DFT results

Formula & Symmetry & System & Theory & Work function [eV] \\
\hline
As6Ge6Na & C2/m, No. 12 & (001) surface plane, outermost layer half a layer of Na, subsurface As & r2SCAN meta-GGA & 2.67 \\
BaGaGeRh2 & I4mm, No. 107 & (103) surface plane, outermost layer Rh, subsurface Ga & r2SCAN meta-GGA & 3.53 \\
Cu2ZnSnTeSe3 & Cm & (110) surface, ending in half a plane of Te over Zn & r²SCAN+rVV10 & 5.10 \\
Cu4Si6Zr3 & I4/mmm, No. 139 & (001) surface plane, outermost layer Si, subsurface Zr & r2SCAN meta-GGA & 4.16 \\
AgPS & Pnma, No. 62 & (011) surface plane, outermost layer Ag, subsurface P & r2SCAN meta-GGA & 5.33 \\
IrMnZr & Imma, No. 74 & (101) surface plane, outermost layer MnIr2, subsurface Zr & r2SCAN meta-GGA & 4.37 \\
GaHf3N & Cmcm, No. 63 & (001) surface plane, outermost layer Hf, subsurface N & r2SCAN meta-GGA & 3.54 \\
In2Ir & Fddd, No. 70 & (010) surface plane, outermost layer In, subsurface Ir2In2 & r2SCAN meta-GGA & 4.36 \\
β-AlAu2 & - & (100) surface plane, outermost layer 2 Au, subsurface Au, 2 Au and 2 Al & r2SCAN meta-GGA & 4.92 \\
CaSnZn & P63mc, No. 186 & (10-10) surface plane, outermost layer ZnSn, subsurface ZnSn & r2SCAN meta-GGA & 4.61 \\
BiTi6Zn & Pm-3, No. 200 & (111) surface plane, outermost layer Zn, subsurface 3 Ti & r2SCAN meta-GGA & 3.71 \\
YMgAl & P-62m & (10-10) surface, ending in YMgAl over Mg & r2SCAN meta-GGA & 3.50 \\
Ag2GeInSr & Imm2, No. 44 & (011) surface plane, outermost layer half a layer of Sr, subsurface In & r2SCAN meta-GGA & 2.91 \\
Ag5Sr & P6/mmm, No. 191 & (10-10) surface plane, outermost layer half a layer of Ag, subsurface SrAg & r2SCAN meta-GGA & 3.33 \\
AlCu & Pnma, No. 62 & (001) surface plane, outermost layer AlCu, subsurface AlCu & r2SCAN meta-GGA & 4.06 \\
AuSi3Sr & I4mm, No. 107 & (100) surface plane, outermost layer AuSi3Sr, subsurface AuSi3Sr & r2SCAN meta-GGA & 3.64 \\